tetragonal WAl [P4/nmm] by PBE -> energy of formation -0.09 eV per atom
cubic CaLa₃H₁₁ [Pm-3m] by r2SCAN -> volume 11.5 Å³ per atom
monoclinic Na₃YBr₆ [C2/m] by r2SCAN+rVV10 -> bulk modulus 15 GPa
monoclinic Fe₃Pd₂CuSb₃ [Cm] by r2SCAN -> net moment 0.00 μB per atom